Crystal  Case  Method  Remark  Shortest bond from adsorbate Al to surface Sc [Å]  Shortest bond from adsorbate H to surface Al [Å]  Shortest bond from adsorbate H to surface Sc [Å]  Al-C bond length within the adsorbate [Å]  C-H bond length within the adsorbate [Å]  Al-H bond length within the adsorbate [Å]
AlH(CH3) adsorbed on Al/Sc-terminated Al3Sc(111) precovered with 8.6 Cl per nm²  1.16 nm² cell  rev-vdW-DF2  an adsorbed state may be short-lived  3.32  1.84  2.17  1.94  1.10  1.78